Q: What does DFT-r2SCAN give for a defect pair of magnesium on the silicon site and the hydrogen interstitial in 4H-SiC (lowest formation energy configuration for each q) (remark: not checked against measurements)?
A: The lowest diagonal component of the elastic dipole tensor in its principal axes, for charge state -1 and a Fermi level at the valence band edge (positive if it swells the crystal) is 10.7 eV, the P<sub>2</sub> (principal elastic dipole components ordered P<sub>1</sub> ≤ P<sub>2</sub> ≤ P<sub>3</sub>, positive = expansive), q = -1, E<sub>F</sub> = E<sub>VBM</sub> is 14.9 eV and the most positive principal value of the elastic dipole tensor for charge state -1, Fermi level pinned at the VBM (positive for an expansive defect) is 17.5 eV.

Q: What does DFT-HSE06 give for a defect pair of fluorine on the oxygen site and an oxygen-site vacancy in zircon (ZrSiO<sub>4</sub>) (charge -2, spin 1/2, about Cs symmetry, nucleus: F with 2 Zr at 2.08 to 2.26 Å, part of the defect, 4.32 Å from the atom with the most spin)?
A: The local spin population from Voronoi analysis is -0.003 electrons and the local p-channel spin population (PAW-sphere projection) is -0.001 electrons.

Q: What does DFT-r2SCAN give for an O atom (bonded to 2 In and 2 Zn; 2.85 Å from the defect) at interstitial H (charge +1; as a hydroxyl; nearest metals Ga at 2.4 Å, In at 2.6 Å, Zn at 2.7 Å, Ga at 2.9 Å and Zn at 3.4 Å) in low-density amorphous InGaZnO<sub>4</sub> (5.24 g/cm³) (remark: such values missed their lab check; a learned potential made the glass)?
A: The ¹⁷O QCC (C_Q) is -1.93 MHz and the EFG asymmetry parameter η is 0.58.

Task: estimate the RPBE on r²SCAN geometries result for a struck Sb lattice atom in Sb<sub>2</sub>Te<sub>3</sub> (tetradymite structure, PKA bonded to 6 Te, 140-atom supercell at 0 K, r2SCAN+rVV10 lattice, recoil along [-1 0.13 0.87 0.07], 18° from the nearest bond direction, impact parameter 0.9 Å with the Te atom 2.8 Å ahead, single trajectory at 32.6 eV recoil energy) (remark: not checked against measurements).
Answer: highest potential energy of any trajectory frame, referenced to the ideal crystal 18.63 eV

Q: What does DFT-r2SCAN give for Ag at a (10-13)[1-210] STGB in hcp Ru (substitutional (Ru replaced), solute loading 2.25 atoms per nm²)?
A: The shortest Ag-Ru contact is 2.70 Å, the Bader-analysis charge state of the silver solute (negative = electrons gained) is -0.09 e and the normal expansion relative to the clean grain boundary is 0.06 Å.

Task: estimate the ωB97M-V/SMD//B3LYP-D4 result for the solution-phase Si-Si bond oxidation of Si(SiH<sub>3</sub>)(OH)<sub>2</sub>-SiH<sub>3</sub> (Si cluster model, oxidizer: H<sub>2</sub>O<sub>2</sub>, solvent: water) (6 additional explicit water molecules, 1 M etchant, stepwise oxidation) (remark: this method missed its lab check).
Answer: ΔE<sub>elec</sub> of the reactant complex vs. separated reactants -48.8 kJ mol⁻¹, electronic energy change from the isolated reactants to the first TS (silicon–oxygen bond formation and hydrogen transfer) 12.0 kJ mol⁻¹, electronic energy ΔE of the addition intermediate referenced to the free reactants 7.1 kJ mol⁻¹, ΔE<sub>TS2</sub> vs. isolated reactants, Si-O formation + Si-Si scission + O-O scission + H transfer 30.1 kJ mol⁻¹ and electronic energy change from the isolated reactants to the product complex -601.0 kJ mol⁻¹

Task: estimate the r²SCAN+rVV10 result for the reaction Al-O + H2 → Al-H + H-O of one molecule with one Al-O bond in amorphous phase of HfAl<sub>2</sub>O<sub>5</sub> (at one 1.73 Å Al–O bond chosen for a low-energy product, with the attacked Al bonded to 4 O and the leaving O bonded to 3 Al at 116° and 125° to the bond, in the product) (remark: a learned potential made the glass; other bonds change too; the attacked bond doesn't fully break).
Answer: atoms-in-molecules (AIM) charge on the Al undergoing attack 2.48 e, QTAIM charge of the leaving O atom -1.51 e, partial charge (Bader) on the attacking H of the molecule -0.68 e and net Bader charge on the transferring H 0.64 e

Task: estimate the r²SCAN on HSE06 geometries result for cobalt on the indium site in bixbyite In<sub>2</sub>O<sub>3</sub> (charge -1, spin 3/2, on the In site with 6 O at a mean 2.19 Å, about C2 symmetry, nucleus: Co with 6 O at 2.09 to 2.24 Å, part of the defect and with the most spin).
Answer: local spin population from Voronoi analysis 2.708 electrons

Q: What does RPBE on r²SCAN geometries give for migration of the osmium interstitial in orthorhombic TiSi<sub>2</sub> (Cmcm) (a < c < b) (remark: not checked against measurements)?
A: The migration barrier E<sub>m</sub> (∥ [100]) is 3.18 eV, the in-plane (010) migration barrier, upper bound is 3.33 eV, the upper bound on the barrier to 3D long-range migration, E<sub>m</sub> is 4.44 eV and the transition-state solution energy of Os, highest saddle, vs. elemental bulk Os is 4.59 eV.

Q: What does PBEsol on HSE06 geometries give for Au on Si's site next to interstitial Fe in diamond cubic Si (Fd-3m) (charge 0, spin 3/2, about Cs symmetry, nucleus: Si with 4 Si at 2.34 to 2.35 Å, 4.74 Å from the atom with the most spin, mean of 2 alike) (remark: another electronic state than HSE06's; not a gapped ground state in this method; the isotropic part lacks core polarization)?
A: The ²⁹Si isotropic hf coupling (A<sub>xx</sub> + A<sub>yy</sub> + A<sub>zz</sub>)/3 is -6.22 MHz and the anisotropic part b of the silicon-29 hyperfine interaction (where A∥ = a + 2b) is -1.33 MHz.

Task: estimate the ωB97M-V/C-PCM//B3LYP-D4 result for the wet-etch step in which aqueous F⁻ together with NH<sub>4</sub>⁺ breaks the Si-Ge bond of Si(GeH<sub>3</sub>)<sub>2</sub>(OH)-GeH<sub>3</sub> (cluster model for SiGe) (with 3 extra water molecules treated explicitly, 1 mol L⁻¹ preassembled etchant, via an associative pathway) (remark: this method missed its lab check; the change with temperature is unreliable; ωB97M-V's barriers for Ge and SiGe are far above those from measured etch rates).
Answer: log10 of the reaction rate per bond in 1/s from the Eyring equation at 80 °C with the preassociated etchant complex at 1 M 4.4

Task: estimate the r²SCAN+rVV10//rev-vdW-DF2 result for breakdown of RhCl(CO)₂* into RhCl(CO)* and CO* on an Rh(211) surface carrying a preadsorbed H layer of 11.2 atoms per nm² (1.07 nm² cell) (remark: the same calculation in rev-vdW-DF2 missed its lab check on clean surfaces' barriers; the barrier may be too high, as the path starts above the reactants' lowest state; the slab's lower magnetic state isn't used).
Answer: activation energy (E<sub>a</sub>) relative to the adsorbed reactant state 0.23 eV and difference in gas-referenced transition-state energy between the covered and clean surfaces (covered − clean) 0.88 eV

Q: What does transition-state theory on RPBE//r²SCAN+rVV10 give for the reaction Sb(CH3)3(g) → Sb(CH3)2* + CH3* (dissociative adsorption) at two atoms of one trimer (bare As and bare As) on clean InAs(111)B-2×2 (1.92 nm² cell) (remark: r2SCAN+rVV10 missed its lab check on barriers)?
A: The decadic logarithm of the rate per available site in 1/s, from the gas phase over the barrier, at 1 Torr and 400 °C is -17.2, the decadic logarithm of the rate per available site in 1/s, from the gas phase over the barrier, at 1 Torr and 550 °C is -13.3 and the decadic logarithm of the rate per available site in 1/s, from the gas phase over the barrier, at 1 Torr and 700 °C is -10.6.

Q: What does HSE06-D3//r²SCAN+rVV10 give for N<sub>2</sub>H<sub>4</sub> on the clean rutile SnO<sub>2</sub>(110) surface (not dissociated, surface concentration 0.78E14 cm-2) (remark: depends on the slab's thickness)?
A: The E<sub>ads</sub> (negative for stable adsorption) is -2.42 eV.

Q: What does rev-vdW-DF2 give for SiH2CH3 adsorbed on Si-terminated tetragonal MoSi2(112) precovered with 9.7 CO per nm² (1.24 nm² cell) (remark: the surface itself rearranges; an adsorbed state may be short-lived; the layer has a lower arrangement that the search missed; may include a further rebuilding of the surface)?
A: The q<sub>Bader</sub>(ads) is 0.28 e, the adsorption-induced work function shift Δφ is -0.77 eV and the highest adsorbate normal-mode frequency (harmonic approximation) is 3072 1/cm.

Task: estimate the r²SCAN+rVV10 result for α-quartz SiO<sub>2</sub>(0001) carrying 9.7 F/nm², where 2.1 O/nm² were each replaced by 2 F (1.44 nm² supercell).
Answer: average Bader charge on added F atoms coordinated to 1 Si -0.86 e and average F–Si bond length of added F bonded to 1 Si 1.570 Å